K2NiPuO6 (I4/mmm, tetragonal)
functional: HSE06
calculated band gap: 1.08 eV

CuSb (P6_3/mmc, hexagonal)
functional: r²SCAN
field gradient Vzz (Cu): -1.76 ×10²¹ V/m²
field gradient's asymmetry (Cu): 0.00
quadrupole coupling size (Cu): 9.35 MHz
highest NQR line (Cu): 4.67 MHz
field gradient Vzz (Sb): 7.66 ×10²¹ V/m²
field gradient's asymmetry (Sb): 0.00